Within r2SCAN+rVV10, hexagonal Mo3WSe8 (No. 187) is found to have a density of 7.39 g/cm³, an energy above competing phases of 0 meV/atom and a cohesive energy of 4.72 eV/atom.
Within DFT (r2SCAN), orthorhombic ZrAsTe (No. 71) is found to have a density of 6.74 g/cm³, an energy above competing phases of -4 meV/atom, a cohesive energy of 4.63 eV/atom and a states at Fermi level of 0.12 per eV per atom.
orthorhombic VPtO4 (No. 26) was studied in r2SCAN+U, where its density equals 7.58 g/cm³ and its energy above competing phases equals 93 meV/atom.
cubic Hf5GaN8 (No. 216) was studied in DFT-PBEsol, where its density equals 10.02 g/cm³, its energy above competing phases equals 177 meV/atom and its states at Fermi level equals 0.65 per eV per atom.
Within DFT (r2SCAN), triclinic Zr5Mg2O12 (No. 1) is found to have a density of 5.27 g/cm³ and a cohesive energy of 7.01 eV/atom.
monoclinic ZrMgDy14Se6S18 (No. 5) was studied in DFT (r2SCAN), where its density equals 5.42 g/cm³.
rhombohedral ScSbB2O6 (No. 148) was studied in DFT (r2SCAN), where its density equals 4.26 g/cm³, its energy above competing phases equals 87 meV/atom and its cohesive energy equals 6.15 eV/atom.
Within r2SCAN+U, orthorhombic NiK2O3 (No. 63) is found to have a density of 3.47 g/cm³.